Simulation summary

β-BBO; r²SCAN; E_form -2.89 eV/atom